Simulation summary

interstitial H in a-InGaZnO4 at a reduced density of 4.75 g/cm³ (q = -1, O–H group with O–Zn = 2.00, 2.04 Å and H···O = 2.8 Å to the next O) was studied in r²SCAN (remark: a learned potential made the glass; this method's wavenumbers just missed their lab check), where its harmonic O-H stretch wavenumber equals 3712 cm-1, its O-H bond length equals 0.968 Å and its Bader charge of H equals 0.57 e. Within r²SCAN, interstitial H in amorphous In-Zn-O with an In/Zn atomic ratio of 1/1 (+1 charge state, OH with O bonded to Zn (2.13 Å) and In×2 (2.19/2.20 Å), d(H···O) = 1.57 Å to the next O) (remark: a learned potential made the glass; this method's wavenumbers just missed their lab check) is found to have a harmonic O-H stretch wavenumber of 2802 cm-1, a O-H bond length of 1.010 Å and a Bader charge of H of 0.62 e.